Calculated properties

Crystal	System	Method	net intrinsic atomic orbital charge of the outer-sphere water molecules [e]
[NbOCl2(OH)3]2- (solvent: water)	singlet with an octahedral ligand arrangement	ωB97M-V/SMD//B3LYP-D4 with 12 explicit outer waters	-0.47
monocation [ScF(OH)(H2O)4]⁺ in water solution	singlet with an octahedral ligand arrangement	ωB97M-V/SMD//B3LYP-D4 with 12 explicit outer waters	0.45
monocation [Ru(HPO4)(H2O)5]⁺ in water solution	octahedral, doublet, ligand bound by 1 phosphoryl O, protonated at phosphoryl O; ligand, in any protonation state: phosphate	ωB97M-V/SMD//B3LYP-D4 with 12 explicit outer waters	0.52
aqueous [Zn(CHN4)(H2O)5]⁺	octahedral, singlet, ligand bound by 1 ring N; ligand, in any protonation state: tetrazolate	ωB97M-V/SMD//B3LYP-D4 with 12 explicit outer waters	0.31
aqueous [Al(NO3)(H2O)5]²⁺	octahedral, singlet, ligand bound by 1 O; ligand, in any protonation state: nitrate	ωB97M-V/SMD//B3LYP-D4 with 12 explicit outer waters	0.83
neutral complex [Cu(C5H8NO2)(H2O)] in water	T-shaped, singlet, ligand bound by 1 amine N and 1 carboxyl O; ligand, in any protonation state: L-prolinate	ωB97M-V/SMD//B3LYP-D4 with 12 explicit outer waters	-0.05
aqueous species CrCl2(OH)2(H2O)2⁻	octahedral, spin multiplicity 4	ωB97M-V/SMD//B3LYP-D4 with 12 explicit outer waters	-0.20
monocation [Ru(HO2)2(H2O)4]⁺ in water solution	octahedral, doublet, ligand bound by 2 O, protonated at O ×2; ligand, in any protonation state: peroxide	ωB97M-V/SMD//B3LYP-D4 with 12 explicit outer waters	0.45